Calculated properties

Sc3GeSe2 in #71
functional: r2SCAN
3d-projected electron count per Sc site in the occupied bands: 1.8
mean energy of the filled scandium 3d states measured from the Fermi level: -3.07 eV
4s-projected electron count per Ge site in the occupied bands: 1.4
mean energy of the filled germanium 4s states measured from the Fermi level: -8.86 eV
4p-projected electron count per Ge site in the occupied bands: 3.4
mean energy of the filled germanium 4p states measured from the Fermi level: -2.27 eV

YPt2In in P21/m
functional: r2SCAN
mean atomic volume: 20 Å³/atom

Ba3SbBO3 in #194
functional: r²SCAN+rVV10 shifted to the HSE06 gap
calculated excess of the optical onset over the energy gap: 0.15 eV
direct absorption onset at α = 10 μm⁻¹: 2.72 eV
589 nm absorption coefficient due to k-conserving transitions: 0.00 per μm
ideal PCE at 0.5 μm absorber thickness (direct transitions only): 11.9 %

CrSiTe4 in #12
functional: r²SCAN+rVV10
net magnetization: 0.0 μB/atom

Pt2Cu3Ga8 in #65
functional: r2SCAN
unscreened intraband plasma energy: 6.23 eV
lowest of the three principal unscreened plasma energies: 5.55 eV
lowest plasmon frequency: 15.10 eV
plasmonic quality factor −ε1/ε2 at 633 nm: 0.39
solar absorptivity of the opaque material: 29 %
VLT (10 nm film): 19 %

W2Pd3Pt in Pmm2
functional: r2SCAN
compression modulus: 275 GPa

TaPd8Au2 in #12
functional: r2SCAN
44 component of the elastic stiffness tensor in Voigt notation: 87.3 GPa
55 component of the elastic stiffness tensor in Voigt notation: 51.4 GPa
66 component of the elastic stiffness tensor in Voigt notation: 86.2 GPa
15 component of the elastic stiffness tensor in Voigt notation: -18.6 GPa
25 component of the elastic stiffness tensor in Voigt notation: -0.9 GPa
35 component of the elastic stiffness tensor in Voigt notation: 17.2 GPa

CaMn4Ge6 in #121
functional: r2SCAN
mean Bader charge on calcium atoms: 1.40 e
mean Bader charge on manganese atoms: 0.33 e
mean Bader charge on germanium atoms: -0.45 e